Crystal	Symmetry	System	Theory	Remark	Result
Mg adatom at a close-packed W(110) step	-	-	transition-state theory on PBEsol with r²SCAN+rVV10's prefactor	the same calculation in r2SCAN+rVV10 missed its lab check on barriers	hop frequency per pathway for crossing the descending step at 25 °C 710 s⁻¹; hop frequency per pathway for crossing the descending step at 100 °C 65000 s⁻¹; hop frequency per pathway for crossing the descending step at 250 °C 1.1e+07 s⁻¹; hop frequency per pathway for crossing the descending step at 400 °C 1.9e+08 s⁻¹
InGaZnO4	No. 10	complex formed by Zn on the Ga site and substitutional Si on the Ga site, ordered-cation model, N↑ − N↓ equivalent to 1 μB at q = +1 and 0 μB at q = 0	DD-r²SCAN	such values missed their lab check	spectral width of the emission at T = 0 K (e⁻ capture, initial q = +1) 0.52 eV
amorphous InGaO_x (In/Ga = 1/5)	-	O atom (of a hydroxyl; neighbours Ga at 1.87 Å (which has 4 O), Ga at 1.99 Å (5 O); H at 0.969 Å; 0.97 Å from the defect) at interstitial H (charge +1; as a hydroxyl; nearest metals Ga at 2.4 Å, Ga at 2.5 Å, Ga at 2.6 Å, Ga at 3.0 Å and Ga at 3.4 Å)	r²SCAN ΔSCF	a learned potential made the glass; without the cell's charged background, about 0.2 eV higher per unit of positive charge	O 1s core-level binding energy shift relative to the O average in the defect-free film 1.84 eV
TaC	Fm-3m	Ca on Ta's site	r²SCAN	not checked against measurements	solution energy of Ca relative to bulk Ca and bulk Ta 1.60 eV
α-cristobalite SiO2(101) with 4.9 single silanols per nm²	-	reaction O-SiHMe2* + H2O → O-SiMe2(OH)* + H2 (co-reactant's ligand exchange; following O-H* + SiH2Me2 → O-SiHMe2* + H2; the grafted Si is bonded to one O of the surface), 1.63 nm² cell	r²SCAN+rVV10	charges from the smooth valence density	AIM charge of the reacting Si atom in the transition structure 2.96 e
F adatom on Zn(0001)	-	-	RPBE	not checked against measurements	adsorption energy relative to the free atom (negative = bound) -3.867 eV
uncovered (0001) face of ruthenium	-	band of the symmetric Ga-C stretch of CH3 bonded to Ga (one mode per cell) at the reacting site after the step GaMe3 → GaMe2* + Me*, 1.0 nm² supercell	r²SCAN+rVV10	the product may have lower forms	mean length of the bonds involved in the stretch 1.993 angstrom; Cartesian harmonic force constant k coupling the two atoms along their bond 9.0 eV/Å²
H2 on Rh(100)	-	-	rev-vdW-DF2	this method missed its lab check on binding energies; some starts fell apart, so it may be short-lived	ΔG_ads (harmonic approximation, 200 °C, 10 Pa) 0.61 eV; ΔG_ads (harmonic approximation, 300 °C, 10 Pa) 0.74 eV; ΔG_ads (harmonic approximation, 400 °C, 10 Pa) 0.87 eV
bare β-Si3N4(0001)	-	F atom (bonded to C; one of 3 alike) of intact adsorbed CF4, coverage 0.67 per nm²	r²SCAN on r²SCAN+rVV10 geometries	the surface is metastable, as it has a lower form; at best metastable, as a reacted form is lower; less sure, as electrons probably drifted into a level that the hole pulls down	Bader charge on core-ionised F, counting the hole's positive charge 0.09 e; core-hole-induced increase in the adsorbate's Bader electron count (overestimates CT) 0.10
reaction Ni(dmap)2* → Ni(dmap)* + dmap* on Al-terminated NiAl(100)	-	dmap: 1-dimethylamino-2-propoxide	rev-vdW-DF2	-	Ni–O distance in the transition state, breaking bond 3.02 angstrom; transition-state imaginary-mode wavenumber with immobile slab atoms, sign dropped 102 cm^-1; net charge on the adsorbate at the saddle point (Bader partitioning) -3.15 e; E_ZPE(TS) − E_ZPE(IS) -0.02 eV
a free-standing (110) film of 2 cation layers cut from α-PbO2-type (Pbcn) SnO2	-	indexed on a 4.7 × 5.7 × 5.2 Å cell, bare	one-shot HSE06 on r²SCAN+rVV10 orbitals and geometries	this method missed its lab check; the k-mesh can miss a band edge	IP (bulk VBM, average of both sides) 8.94 eV
Pr-doped, O-deficient tetragonal Hf0.5Zr0.5O2 (P42/nmc) with Pr on 6.25% of cation sites and compensating vacancies on 1.56% of O sites	-	σ = 0, single SQS configuration, Hf15Zr15Pr2O63	r²SCAN+rVV10	the tetragonal cell is distorted, and is tetragonal only on average	effective CN of O 3.3; mean bond length at O sites 2.150 angstrom
aluminum cluster (n = 6) on a bare TiC(100) substrate	-	lowest-lying isomer found, unreacted with the support	RPBE	the same calculation in r2SCAN+rVV10 missed its lab check; a much lower form may have been missed; a larger cell may hold a lower, longer shape	E_(N−1) + E_1 − E_N (adsorbed clusters and isolated adatom) 1.52 eV
pseudomorphic Si0.5Ge0.5 on Si(001)	-	Ge atom (bonded to 1 Si at 2.42 Å and 2 Ge at 2.48 to 2.49 Å; 2.0 Å from the defect's centre; 6.1 Å into the Si0.5Ge0.5 from the interface) at a Si vacancy (charge -2; 4.9 Å into the Si0.5Ge0.5 from the interface) in a stack	HSE06 ΔSCF	atoms' shifts narrowly missed their lab check; one small model of the interface	Ge 2p XPS chemical shift relative to the average binding energy inside defect-free Si0.5Ge0.5 -1.16 eV
tantalum-doped TiO2 in the anatase (I41/amd) structure (Ta on 6.25% of Ti sites, 1.8×10²¹ Ta atoms per cm³)	-	periodic charge-neutral doping, pristine r2SCAN lattice constants, SOC not included	HSE06 on r²SCAN geometries	this method missed its lab check	calculated change in the gap between the host-like VBM and CBM on doping -0.008 eV
barrier-top structure of the gas-phase ligand exchange Pt(CH3)2(CO)2 + SiH3N(CH3)2 → Pt(N(CH3)2)(CH3)(CO)2 + SiH3CH3	-	on the singlet potential energy surface	ωB97X-D3(BJ)	-	interatomic distance R(Pt-C) of the cleaving bond 2.48 angstrom; bond order (Mayer) of the Pt–C bond undergoing cleavage 0.35; interatomic distance R(Si-N) of the cleaving bond 1.85 angstrom; bond order (Mayer) of the Si–N bond undergoing cleavage 0.71; r_Pt–N (forming bond) 2.18 angstrom; Mayer bond order of the incipient Pt···N bond 0.32